DFT results

Calculations on the aqueous cleavage of the Si-Si bond of Si(OSiH3)3-SiH3 (a cluster model of silicon under its native oxide) by OH⁻ (3 further explicit waters, etchant at 1 mol/L, associative path) with ωB97M-V/SMD//B3LYP-D4 (remark: this method missed its lab check) yield an electronic energy of the reactant complex relative to the separated reactants of -26.9 kJ/mol, an electronic energy of the first transition state relative to the separated reactants (Si-O forms and H transfer) of -25.7 kJ/mol, an electronic energy of the first intermediate relative to the separated reactants (adduct) of -86.8 kJ/mol, an electronic energy of the second transition state relative to the separated reactants (Si-Si breaks) of -53.1 kJ/mol, an electronic energy of the second intermediate relative to the separated reactants (with the bond broken and a new group on the center) of -85.3 kJ/mol and an electronic energy of the third transition state relative to the separated reactants (H transfer) of -79.2 kJ/mol.
Calculations on the aqueous cleavage of the Si-Si bond of SiH2(SiH3)-SiH3 (a cluster model of silicon) by OH⁻ (3 further explicit waters, etchant at 1 mol/L, associative path) with ωB97M-V/SMD//B3LYP-D4 (remark: this method missed its lab check) yield an electronic energy of the reactant complex relative to the separated reactants of -20.9 kJ/mol, an electronic energy of the first transition state relative to the separated reactants (Si-O forms) of -19.9 kJ/mol, an electronic energy of the first intermediate relative to the separated reactants (adduct) of -30.9 kJ/mol, an electronic energy of the second transition state relative to the separated reactants (Si-Si breaks) of -8.8 kJ/mol, an electronic energy of the second intermediate relative to the separated reactants (with the bond broken and a new group on the center) of -23.2 kJ/mol and an electronic energy of the third transition state relative to the separated reactants (H transfer) of -11.8 kJ/mol.
With ωB97M-V/SMD//B3LYP-D4, we obtain for the aqueous cleavage of the Si-N bond of Si(OH)3-NHCH3 (a cluster model of SiCN) by OH⁻ (3 further explicit waters, etchant at 1 mol/L, associative path) (remark: this method missed its lab check) an electronic energy of the reactant complex relative to the separated reactants of -85.8 kJ/mol, an electronic energy of the first transition state relative to the separated reactants (Si-O forms and H transfer) of -28.5 kJ/mol, an electronic energy of the first intermediate relative to the separated reactants (adduct) of -63.5 kJ/mol, an electronic energy of the second transition state relative to the separated reactants (H transfer) of -48.5 kJ/mol, an electronic energy of the second intermediate relative to the separated reactants (adduct) of -84.9 kJ/mol and an electronic energy of the third transition state relative to the separated reactants (H transfer) of -78.1 kJ/mol.
With ωB97M-V/SMD//B3LYP-D4, we obtain for HO₂⁻ oxidation of the germanium–hydrogen bond of GeH(GeH₃)₂-H, a cluster representing germanium, in aqueous medium (oxidation in a single elementary step, 1 molar etchant, 3 more waters included explicitly) (remark: this method missed its lab check) an electronic energy of the reactant complex relative to the separated reactants of -26.6 kJ/mol and an electronic energy of the product complex relative to the separated reactants of -390.0 kJ/mol.
Calculations on the aqueous cleavage of the Si-N bond of Si(OPO(OH)2)(OH)2-NHSiH3 (a cluster model of nitride in phosphoric acid) by water (helped by H3PO4) (3 added explicit waters, c(etchant) = 1 mol/L, along the associative path) with ωB97M-V/SMD//B3LYP-D4 (remark: this method missed its lab check) yield an electronic energy of the reactant complex relative to the separated reactants of -72.1 kJ/mol, an electronic energy of the first transition state relative to the separated reactants (Si-O forms) of -63.5 kJ/mol, an electronic energy of the first intermediate relative to the separated reactants (adduct) of -88.9 kJ/mol, an electronic energy of the second transition state relative to the separated reactants (H transfer) of -81.3 kJ/mol, an electronic energy of the second intermediate relative to the separated reactants (adduct) of -85.9 kJ/mol and an electronic energy of the third transition state relative to the separated reactants (Si-N breaks) of -71.0 kJ/mol.
With ωB97M-V/SMD//B3LYP-D4, we obtain for Si-Si bond cleavage in SiH₂(OH)-SiF₃ (a cluster model of silicon) by OH⁻ in aqueous solution (3 added explicit waters, c(etchant) = 1 mol/L, along the associative path) (remark: this method missed its lab check) an electronic energy of the reactant complex relative to the separated reactants of -90.5 kJ/mol, an electronic energy of the first transition state relative to the separated reactants (Si-O forms and 2 H transfers) of -48.4 kJ/mol, an electronic energy of the first intermediate relative to the separated reactants (adduct) of -106.8 kJ/mol, an electronic energy of the second transition state relative to the separated reactants (Si-Si breaks) of -100.2 kJ/mol, an electronic energy of the second intermediate relative to the separated reactants (with the bond broken and a new group on the center) of -147.3 kJ/mol and an electronic energy of the third transition state relative to the separated reactants (2 Si-O bonds form and H transfer) of -86.3 kJ/mol.
Calculations on In–As bond cleavage in In(OH)₂(H₂O)-AsH₂ (InAs cluster model) by acetic acid in aqueous solution (explicit solvation by 3 further H2O, 1 mol dm⁻³ etchant, mechanism in which the metal first coordinates the new ligand) with ωB97M-V/SMD//B3LYP-D4 (remark: this method missed its lab check; includes the metal's uptake of water; the metal may hold too few waters) yield an electronic energy of the reactant complex relative to the separated reactants of -89.1 kJ/mol, an electronic energy of the first transition state relative to the separated reactants (In-O forms) of -79.5 kJ/mol, an electronic energy of the first intermediate relative to the separated reactants (with the bond whole and a new group other than water on the metal) of -106.4 kJ/mol, an electronic energy of the second transition state relative to the separated reactants (In-O forms and H transfer) of 13.6 kJ/mol, an electronic energy of the second intermediate relative to the separated reactants (with the bond whole and a new group other than water on the metal) of -57.1 kJ/mol and an electronic energy of the third transition state relative to the separated reactants (In-O breaks) of -18.4 kJ/mol.
With ωB97M-V/SMD//B3LYP-D4, we obtain for HF-assisted hydrolysis of the Si–N bond in the silicon nitride cluster model Si(NHSiH₃)₂(OH)-NHSiH₃ in aqueous solution (3 added explicit waters, c(etchant) = 1 mol/L, along the associative path) (remark: this method missed its lab check) an electronic energy of the reactant complex relative to the separated reactants of -37.3 kJ/mol, an electronic energy of the first transition state relative to the separated reactants (Si-O forms) of -15.0 kJ/mol, an electronic energy of the intermediate relative to the separated reactants (adduct) of -33.8 kJ/mol, an electronic energy of the second transition state relative to the separated reactants (Si-N breaks and H transfer) of -30.8 kJ/mol and an electronic energy of the product complex relative to the separated reactants of -88.5 kJ/mol.
Calculations on the aqueous cleavage of the Sn-O bond of Sn(OH)3-OZn(OH)(H2O)2 (a cluster model of an oxide of In, Ga, Zn or Sn, such as IGZO or ITO) by HF2⁻ (explicit solvation by 3 further H2O, 1 mol dm⁻³ etchant, mechanism in which the metal first coordinates the new ligand) with ωB97M-V/SMD//B3LYP-D4 (remark: this method missed its lab check; includes the metal's uptake of water; the metal may hold too few waters; forms with a further bridge, which can be much lower, were left out) yield an electronic energy of the reactant complex relative to the separated reactants of -160.4 kJ/mol, an electronic energy of the first transition state relative to the separated reactants (Sn-F forms) of -152.7 kJ/mol, an electronic energy of the first intermediate relative to the separated reactants (with the bond whole and a new group other than water on the metal) of -197.7 kJ/mol, an electronic energy of the second transition state relative to the separated reactants (H transfer) of -153.1 kJ/mol, an electronic energy of the second intermediate relative to the separated reactants (with the bond whole and a new group other than water on the metal) of -157.7 kJ/mol and an electronic energy of the third transition state relative to the separated reactants (Sn-O breaks) of -146.7 kJ/mol.
Calculations on Si-Si bond cleavage by aqueous HF in the SiH(GeH₃)₂-SiH₃ cluster model of SiGe (3 additional explicit water molecules, 1 M etchant, direct pathway without adduct formation) with ωB97M-V/SMD//B3LYP-D4 (remark: this method missed its lab check) yield an electronic energy of the reactant complex relative to the separated reactants of -23.1 kJ/mol, an electronic energy of the transition state relative to the separated reactants (Si-F forms, Si-Si breaks and 3 H transfers) of 78.9 kJ/mol and an electronic energy of the product complex relative to the separated reactants of -82.7 kJ/mol.
With ωB97M-V/SMD//B3LYP-D4, we obtain for the aqueous cleavage of the Ge-H bond of Ge(GeH3)(OH)2-H (a cluster model of germanium) by F⁻ (3 further explicit waters, etchant at 1 mol/L, associative path) (remark: this method missed its lab check) an electronic energy of the reactant complex relative to the separated reactants of -48.8 kJ/mol, an electronic energy of the first transition state relative to the separated reactants (Ge-F forms) of -21.3 kJ/mol, an electronic energy of the first intermediate relative to the separated reactants (adduct) of -30.8 kJ/mol, an electronic energy of the second transition state relative to the separated reactants (Ge-H breaks) of 75.3 kJ/mol, an electronic energy of the second intermediate relative to the separated reactants (with the bond broken and a new group on the center) of 69.7 kJ/mol and an electronic energy of the third transition state relative to the separated reactants (2 H transfers) of 92.0 kJ/mol.
With ωB97M-V/SMD//B3LYP-D4, we obtain for Si-F bond breaking in Si(OH)F₂-F (etch species: OH⁻, solvent: water) (3 added explicit waters, c(etchant) = 1 mol/L, along the associative path) (remark: this method missed its lab check) an electronic energy of the reactant complex relative to the separated reactants of -118.0 kJ/mol, an electronic energy of the first transition state relative to the separated reactants (Si-O forms and 2 H transfers) of -67.3 kJ/mol, an electronic energy of the intermediate relative to the separated reactants (adduct) of -157.0 kJ/mol, an electronic energy of the second transition state relative to the separated reactants (Si-F breaks) of -116.5 kJ/mol and an electronic energy of the product complex relative to the separated reactants of -131.9 kJ/mol.